DFT results

Task: estimate the r2SCAN result for an unsupported 3.09-nm-thick nanosheet with (10-10) faces, made of osmium [P6_3/mmc, no. 194] (26 atomic layers, both faces Os-terminated and cut 0.79 Å above the next layer) (remark: this method missed its lab check on elements' work functions; magnetic here, unlike the bulk, perhaps spuriously).
Answer: work function Φ 5.10 eV

Task: estimate the r²SCAN+rVV10 result for C_N in free-standing monolayer h-BN (remark: a lower bound, as the guest's own compounds aren't counted; not checked against measurements).
Answer: neutral-defect formation energy (boron-rich, C from graphite) 1.79 eV and neutral-defect formation energy (nitrogen-rich, C from graphite) 4.47 eV

Q: What does r²SCAN+rVV10 give for the reaction Si-F + HF → Si-F + HF of one molecule with one Si-F bond in fluorinated silica glass (SiOF) at 7 at.% F (simulated as Si36F8O68) (at one 1.59 Å bond picked for a low product, with the attacked Si bonded to 1 F and 3 O, and the leaving F to 1 Si, with the molecule beside it, before it reacts) (remark: the glass is a bond-switching model)?
A: The Bader atomic charge Q of the attacked silicon centre is 3.27 e, the Bader charge of the leaving fluorine is -0.86 e, the AIM charge on the fluorine atom from the reactant molecule is -0.80 e and the QTAIM charge of the transferred H atom is 0.78 e.

Q: What does PBEsol give for NiW3B3 [Cmcm, no. 63] (r2SCAN structure, axes a < b < c)?
A: The ballistic conductance per unit area across the (001) plane is 0.479 ×10¹⁵ S/m², the ballistic conductance per unit area across the (100) plane is 0.483 ×10¹⁵ S/m², the ballistic conductance per unit area across the (010) plane is 0.535 ×10¹⁵ S/m², the ballistic conductance per unit area across the (110) plane is 0.494 ×10¹⁵ S/m², the ballistic conductance per unit area across the (101) plane is 0.484 ×10¹⁵ S/m² and the ballistic conductance per unit area across the (011) plane is 0.539 ×10¹⁵ S/m².

Task: estimate the ωB97M-V//ωB97X-D3(BJ) result for the gas-phase dissociation CF3CF=CHF⁺ → CHF=CF⁺ + CF3 (parent molecule: (Z)-1,2,3,3,3-pentafluoropropene) (remark: not checked against measurements; a ground state's spin is unsure).
Answer: dissociation energy at 0 K 3.98 eV

Q: What does r2SCAN give for interstitial H in amorphous Ga-Zn oxide (Ga:Zn = 1:1) (charge -1, with H bonded to Zn at 1.64 Å, Zn at 1.69 Å, and 2.51 Å from the nearest O) (remark: a learned potential made the glass; this method's wavenumbers just missed their lab check)?
A: The highest-frequency H vibrational mode (harmonic) is 1698 cm-1 and the Bader charge on H is -0.43 e.

Q: What does RPBE//rev-vdW-DF2 give for the decomposition of surface-bound CH3C(O)CHCCH2 to surface-bound CH3C(CH)O and CH2C on silicon-terminated NiSi2(111) (remark: not checked against measurements)?
A: The reaction energy with each species adsorbed separately is 0.47 eV.

Task: estimate the r²SCAN+rVV10 result for monoclinic ZrO2, space group P21/c, with Lu on 6.25% and Nb on 6.25% of cation sites (stress-free, one quasi-random Zr28Lu2Nb2O64 cell).
Answer: average dynamical charge of Lu, Born (transverse) 3.90 e, average dynamical charge of Zr, Born (transverse) 5.32 e, average dynamical charge of Nb, Born (transverse) 6.30 e and average dynamical charge of O, Born (transverse) -2.65 e

Task: estimate the scalar-relativistic MP2 result for a pair of neutral Sr and W atoms in vacuum (lowest electronic state found, head-on collision, by centre-of-mass energy) (remark: not checked against measurements).
Answer: distance of closest approach at 300 eV 0.939 Å and distance of closest approach at 1000 eV 0.695 Å

Task: estimate the r²SCAN-D4//ωB97X-D3(BJ) result for the gas-phase dissociative ionization e⁻ + Y(SMe)3 → Y(SMe)2⁺ + SMe + 2 e⁻ (remark: not checked against measurements).
Answer: E_th (thermochemical, 0 K) 9.47 eV

Task: estimate the ωB97X-D3(BJ) result for gaseous TiCpF⁻ (quartet, anion of: (cyclopentadienyl)fluorotitanium) (remark: a ground state's spin is unsure).
Answer: stockholder (Hirshfeld) charge on Ti -0.05 e, Hirshfeld charge of the cyclopentadienyl ligand -0.56 e, stockholder (Hirshfeld) charge on F -0.40 e, Hirshfeld spin population on the Ti atom 2.50, Hirshfeld spin population of the cyclopentadienyl (Cp) group 0.48 and Hirshfeld spin population on the F atom 0.02

Q: What does r2SCAN give for the C11b MoSi2(110) / 4 atomic planes of hcp Ru(0001) / C11b MoSi2(110) junction (listed from the bottom up, matched at 1:3:1 surface cells, strained by up to 2.4%, close-packed rows parallel) (remark: an idealized interface)?
A: The interlayer spacing (between the Ru and the upper MoSi2) is 2.18 Å, the minimum Ru-Si distance between the Ru layer and the top MoSi2 layer is 2.36 Å and the minimum Ru-Mo distance between the Ru layer and the top MoSi2 layer is 2.69 Å.

Task: estimate the r²SCAN-D4//ωB97X-D3(BJ) result for the gas-phase protolysis Cu(iPr-amd) + CH3OH → Cu(CH3O) + HiPr-amd (HiPr-amd: N,N'-diisopropylacetamidine, iPr-amd: N,N'-diisopropylacetamidinate) (remark: the same calculation in ωB97M-V missed its lab check on activation energies; the saddle lies below the separated products).
Answer: activation enthalpy ΔH‡ at 298 K for the singlet pathway from isolated reactants -114.2 kJ/mol

Q: What does r²SCAN+rVV10 give for a polar o-phase (Pca21) HfO2 (101) film with 4 layers of metal ions and vacuum on both sides (polar axis c, with 1 × (OH⁻ added on the positive face and H⁺ added on the negative face) per 36 Å² cell) (remark: not checked against measurements; sensitive to the arrangement of H; the k-mesh can miss a band edge)?
A: The electron affinity χ of the positively poled surface, referenced to the bulk conduction band minimum is 1.54 eV and the χ (bulk CBM, P⁻ surface) is 1.67 eV.

Task: estimate the CCSD(T) with measured sublimation enthalpies and rev-vdW-DF2's formation energy of the solid result for the reaction TiCpCl3(g) + 3 Al(CH3)3(g) → TiAl(s) + AlCp(g) + AlCl3(g) + 9/4 C2H4(g) + 9/2 CH4(g).
Answer: reaction enthalpy ΔH at T = 298 K 0.83 eV

Q: What does B2GP-PLYP-D3(BJ)//ωB97X-D3(BJ) give for the gas-phase ion-pair formation e⁻ + SnEt2 → SnEt⁺ + C2H5⁻ + e⁻ (remark: not checked against measurements)?
A: The E_th (thermochemical, 0 K) is 9.12 eV.

Task: estimate the LAK on r²SCAN geometries result for an O atom (bonded to 1 In and 2 Ga; 2.76 Å from the defect) (the higher in coupling of 2 such) at an O vacancy holding two H (charge +2; as one H on metal and a hydroxyl; the missing O was bonded to 2 In, 1 Ga and 1 Zn; nearest metals Ga at 1.7 Å, Zn at 2.0 Å, In at 2.6 Å, In at 2.9 Å and Ga at 3.1 Å) in low-density amorphous InGaZnO4 (5.53 g/cm³) (remark: such values missed their lab check; a learned potential made the glass).
Answer: ¹⁷O quadrupolar coupling constant C_Q 5.74 MHz

Q: What does HSE06 ΔSCF on r²SCAN geometries give for aluminum-site carbon in wurtzite aluminum nitride (charge +1, atom: C with 4 N at 1.57 to 1.59 Å, part of the defect) (remark: such values missed their lab check)?
A: The C 1s XPS chemical shift vs. C on the N site (q = -1) is 9.56 eV.

Task: estimate the r2SCAN result for a Ga atom (with a share of the trapped electrons; neighbours O at 1.85, 1.89 and 1.99 Å; nearest metal Ga at 2.53 Å; 1.61 Å from the defect) at an O vacancy (charge 0; the missing O was bonded to 3 Ga; nearest metals Ga at 1.4 Å, Ga at 1.6 Å, Ga at 3.3 Å, Zn at 3.3 Å and Zn at 3.3 Å) in amorphous mixed oxide of indium, gallium and zinc in the atomic proportions 1:3:2 (remark: a learned potential made the glass).
Answer: s-electron gain inside the atomic sphere vs. the same atom with no defect 0.07

Task: estimate the ωB97M-V//ωB97X-D3(BJ) result for the gas-phase dissociation GeO2⁺ → GeO⁺ + O (remark: not checked against measurements; unsure, as CCSD(T) disagrees).
Answer: dissociation energy at 0 K 1.61 eV

Q: What does PBEsol give for tetragonal (P42/nmc) HfO2 doped with Mo on 12.5% of the cation sites and charge-compensating vacancies on 6.25% of the cation sites (stress-free, one quasi-random Hf26Mo4O64 cell) (remark: not checked against measurements; the tetragonal cell is distorted, and is tetragonal only on average)?
A: The computed electronic band gap (counting any defect levels) is 2.08 eV.

Task: estimate the r²SCAN+rVV10 result for anatase TiO2 with 1 Al for Ti and 1 interstitial H in 16 formula units (lowest arrangement found, stress-free, space group P1) (remark: not checked against measurements).
Answer: fraction of O character at the top of the valence band 0.98 and Ti character of the CBM 0.98

Q: What does r²SCAN ΔSCF on r²SCAN+rVV10 geometries give for a surface Ru atom (bonded to 6 Al and 4 Ru, and to Ga of the adsorbate; level with the adsorbate-free surface's top heavy atom; one of 2 alike) beside reacted GaEt3 (split into C2H5Ga (on Al and Ru) and 2 × C2H5 (on Ru)) on bare, unpassivated (110) RuAl (coverage 1.00 per nm²) (remark: its lab check passed, but had no case like this; its calibration, in a metal, may not carry over; other products may be lower)?
A: The E_B(Ru 3d5/2) (E_F = 0, calibrated to one experimental line) is 278.68 eV.

Task: estimate the RPBE//r²SCAN+rVV10 result for the reaction Zr* + 4 F* + HNMe2(g) → ZrF3(NMe2)(g) + HF(g) at the added Zr atom (originally bonded to 6 F) on β-ZrF4(100) + 1 ZrF4 unit (1.54 nm² cell) (remark: r2SCAN+rVV10 missed its lab check on which materials etch).
Answer: overall ΔE per removed atom 0.99 eV

Task: estimate the LAK on r²SCAN geometries result for a Ga atom (bonded to 4 O; 2.35 Å from the defect) at interstitial H (charge -1; as H on metal; nearest metals In at 1.8 Å, Ga at 2.4 Å, Zn at 2.6 Å, Zn at 2.7 Å and Ga at 3.3 Å) in amorphous mixed oxide of indium, gallium and zinc in the atomic proportions 1:1:4 (remark: such values missed their lab check; a learned potential made the glass; usually not the lowest form at this charge).
Answer: nuclear quadrupole coupling constant C_Q of ⁷¹Ga -25.4 MHz

Q: What does harmonic transition-state theory on optB88-vdW//rev-vdW-DF2 give for CHCHCHO* + O* → CHCHCO* + OH* on Cu(111) (remark: the same calculation in rev-vdW-DF2 missed its lab check on barriers)?
A: The log10 of the forward rate constant in s⁻¹ at 200 °C, per site at unit coverages is 0.8, the log10 of the forward rate constant in s⁻¹ at 300 °C, per site at unit coverages is 2.9, the log10 of the forward rate constant in s⁻¹ at 400 °C, per site at unit coverages is 4.4 and the 300 °C reverse rate constant per site at unit coverages, log10(k/s⁻¹) is 1.7.

Task: estimate the a collision-limit estimate on r²SCAN-D4//PBE0-D3(BJ) result for the gas-phase reaction Hf(MeCp)(OtBu)3 → Hf(MeCp)(OtBu)2 + OtBu (remark: not checked against measurements).
Answer: log10 of the upper limit to the high-pressure-limit rate constant (s⁻¹) at 200 °C -29.9, log10 of the upper limit to the high-pressure-limit rate constant (s⁻¹) at 300 °C -21.0 and log10 of the upper limit to the high-pressure-limit rate constant (s⁻¹) at 400 °C -14.8

Q: What does transition-state theory on rev-vdW-DF2//r²SCAN+rVV10 give for H2O adsorbed on a full inhibitor layer of acetic acid (bound by AcOH + OH* → C2H3O2* + H2O; 3.4 per nm²) on native oxide of tungsten, modeled as amorphous WO3 with 4.1 OH per nm² (1.46 nm² cell) (remark: r2SCAN+rVV10 missed its lab check on layers' densities and losses; one patch of a glass that a learned potential made)?
A: The Arrhenius E_des for intact molecular desorption at 250 °C is 0.71 eV, the log10 of the molecular desorption rate constant in s⁻¹ at 150 °C is 8.3, the log10 of the molecular desorption rate constant in s⁻¹ at 250 °C is 9.9, the log10 of the molecular desorption rate constant in s⁻¹ at 350 °C is 11.0 and the log10 of the molecular desorption rate constant in s⁻¹ at 450 °C is 11.8.

Q: What does B2GP-PLYP-D3(BJ)//ωB97X-D3(BJ) give for the gas-phase dissociative electron attachment e⁻ + Rh(EtCp)(CO) → Rh(EtCp)⁻ + CO (remark: not checked against measurements; a ground state's spin is unsure)?
A: The E_th (thermochemical, 0 K) is 1.80 eV.

Task: estimate the transition-state theory on ωB97M-V//r²SCAN+rVV10 result for the reaction Zr(NMe2)4 → Zr(NMe2)3* + NMe2* (Zr(NMe2)4 = tetrakis(dimethylamido)zirconium) at a full inhibitor layer of bis(dimethylamino)dimethylsilane (bound by SiMe2(NMe2)2 + H* → SiC4H12N* + C2H7N; 2.3 per nm²) on hydroxylated monoclinic ZrO2(-111), with 4.5 bridging OH per nm² (1.33 nm² cell, gas at 10 Pa) (remark: not checked against measurements; from a constrained structure, not a true saddle; the reference layer relaxed to a lower form; with estimated vibrations).
Answer: log10(k/s⁻¹) from the adsorbed state at 250 °C -43.7

Task: estimate the r2SCAN result for an In atom (bonded to 6 O; 2.68 Å from the defect) at interstitial H (charge -1; as a hydroxyl; nearest metals Zn at 2.6 Å, In at 2.6 Å, In at 2.7 Å, Ga at 2.8 Å and Ga at 3.1 Å) in amorphous mixed oxide of indium, gallium and zinc in the atomic proportions 4:2:3 (remark: such values missed their lab check, which had only other elements; a learned potential made the glass; it may ionize in a larger cell; metals trap two of the electrons, and in HSE06 such forms are almost never as stable as charge +1).
Answer: C_Q (e²qQ/h) of ¹¹⁵In 126 MHz and asymmetry parameter of the nuclear quadrupole interaction 0.78

Task: estimate the PBEsol + Boltzmann transport with a constant mean free path result for Pb3Au [I-42m, no. 121] (r2SCAN structure) (remark: the same calculation in r2SCAN missed its lab check).
Answer: apparent carrier conc. n_Hall at 295 K (from magnitude of avg. R_H) 9.10 ×10²² cm⁻³ and Hall-effect mobility at 295 K per nm of carrier mean free path 0.336 cm² V⁻¹ s⁻¹